Simulation summary

Q: What does DFT (LDA) give for a neutral Te vacancy in rhombohedral S₂Sb₂SnTe₂ [R-3m, No. 166] (relative to the pure elements, supercell of 28 atoms) (remark: doubtful: it includes the strain energy of another functional's geometry)?
A: The E_f is 1.08 eV.

Task: estimate the DFT (PBE) result for the (11-20) surface of MgHg2S2Se [P3m1] (4.2 Å film) (remark: doubtful: it includes the strain energy of another functional's geometry).
Answer: surface energy 0.23 J/m²

Task: estimate the DFT (PBEsol) result for monoclinic Cd₇S₂Se₂Te₄Zn [Pm, No. 6].
Answer: formation energy referenced to the R3m phases of Cd₄SSeTe₂ and Zn₄SSeTe₂ -2.491 meV atom⁻¹

Task: estimate the DFT (PBEsol) result for a (11-20) slab of rhombohedral CdMgS₄Zn₂ [R3m, No. 160] (film 7.8 angstroms in thickness).
Answer: EA 3.75 eV